## 3C-SiC [F-43m], Ge dopant on a C site
r2SCAN with HSE06 band edges results
remark: further charges may be stable
zero phonon line (electron capture at charge +1): 1.56 eV
relaxation energy (electron capture at charge +1): 0.29 eV
mean phonon energy (electron capture at charge +1): 86 meV
lower bound on the Huang Rhys factor (electron capture at charge +1): 3.4
classical barrier to nonradiative capture (electron capture at charge +1): 1.38 eV
emission peak if radiative (electron capture at charge +1): 1.27 eV

## wolframite InNbO4, Yb dopant on an In site
r2SCAN with HSE06 band edges results
zero phonon line (hole capture at charge -1): 3.87 eV
relaxation energy (hole capture at charge -1): 0.43 eV
mean phonon energy (hole capture at charge -1): 83 meV
lower bound on the Huang Rhys factor (hole capture at charge -1): 5.2
classical barrier to nonradiative capture (hole capture at charge -1): 6.80 eV
emission peak if radiative (hole capture at charge -1): 3.44 eV

## chalcopyrite-type ZnGeP2, P-on-Zn antisite defect
r2SCAN with HSE06 band edges results
zero phonon line (hole capture at charge 0): 1.11 eV
relaxation energy (hole capture at charge 0): 0.39 eV
mean phonon energy (hole capture at charge 0): 26 meV
lower bound on the Huang Rhys factor (hole capture at charge 0): 15.1
classical barrier to nonradiative capture (hole capture at charge 0): 0.34 eV
emission peak if radiative (hole capture at charge 0): 0.72 eV

## Cs2Pd(N3)4 [P21/c], N monovacancy, 4e (0.16, 0.68, 0.63)
r2SCAN with HSE06 band edges results
remark: Its formation energy is below zero at every Fermi level, so either the crystal takes up this defect in bulk, or a competing phase that would limit it isn't listed
zero phonon line (hole capture at charge 0): 1.56 eV
relaxation energy (hole capture at charge 0): 0.95 eV
mean phonon energy (hole capture at charge 0): 65 meV
classical barrier to nonradiative capture (hole capture at charge 0): 0.10 eV